Hg4S2SeTe (space group P3m1) by DFT-PBEsol (remark: without LO-TO splitting) -> highest optical phonon frequency at Γ 267 1/cm
L12 TiAl3 (space group Pm-3m) by HSE12s -> near-Fermi-level density of states (DOS, window half-width ≈ 0.2 eV) 0.494 states/eV per atom, mean carrier speed at the Fermi energy 5.859 10⁵ m/s
In4Al3P6Sb (space group Cm), under +1.5% shear between [001] and [010] by DFT (r2SCAN) -> lowest optical-branch frequency at the BZ center (negative for an imaginary mode) 55.64 1/cm
HfSn2Se6 (space group R-3), +3.6% uniaxial strain along [11-20] by HSE06+D3(BJ) -> theoretical min. direct gap 0.936 eV, total energy per atom referenced to zero strain 9.085 meV/atom, tension-positive uniaxial stress 3.236 GPa
In5P4Sb (space group I-4m2) by HSE12 -> theoretical min. direct gap 0.962 eV
LiTaIrAl (space group F-43m) by DFT-PBEsol -> E_form -0.65 eV per atom
LiTe2S (space group Cm) by HISS -> atomic volume 26.4 Å3/atom
SnSiGe2 (space group Pmc21) by DFT-PBEsol -> theoretical bandgap energy 0.00 eV